crystal; symmetry; method; result
tetragonal TiNi7Sb2As2; I4/mmm; DFT-r2SCAN; "nearest neighbours (Ni–As) 2.30 Å; nearest neighbours (Ni–Ni) 2.53 Å; nearest neighbours (Ti–Ni) 2.53 Å; nearest neighbours (Ni–Sb) 2.58 Å"
TlSr3RhO6; R-3c; DFT-r2SCAN; "nearest neighbours (Rh–O) 2.06 Å; nearest neighbours (Tl–O) 2.32 Å; nearest neighbours (Sr–O) 2.56 Å"
monoclinic Sr2ScUO6; P2_1/c; r2SCAN+U; "nearest neighbours (Sc–O) 2.12 Å; nearest neighbours (U–O) 2.15 Å; nearest neighbours (Sr–O) 2.52 Å"
monoclinic Rb2NaNpSe4; P2/m; r2SCAN+rVV10; "nearest neighbours (Np–Se) 2.66 Å; nearest neighbours (Na–Se) 2.98 Å; nearest neighbours (Rb–Se) 3.31 Å"